First-principles data

crystal & symmetry & case & theory & result \\
\hline
(001) MnCoGe surface & Pnma, #62 & thickness t = 10.5 Å & PBEsol+DMFT & maximum long-time d-shell magnetic moment in the paramagnetic phase 3.308 μ_B; max. d-shell μ$_{inst}$ 3.510 μ_B \\
Co$_{5}$Pd$_{3}$ & Amm2, #38 & - & PBEsol+DMFT & maximum long-time d-shell magnetic moment in the paramagnetic phase 1.400 μ_B; max. d-shell μ$_{inst}$ 1.817 μ_B; m*/m$_{band}$ 3.412 \\
V$_{6}$WGe & Pm$\bar{3}$, #200 & - & PBEsol+DMFT & maximum long-time d-shell magnetic moment in the paramagnetic phase 0.161 μ_B; max. d-shell μ$_{inst}$ 1.872 μ_B \\
Co2Pt & I41/amd & (001) surface, 11.0 Å film & PBEsol+DMFT & maximum long-time d-shell magnetic moment in the paramagnetic phase 1.580 μ_B; max. d-shell μ$_{inst}$ 1.890 μ_B; m*/m$_{band}$ 3.417 \\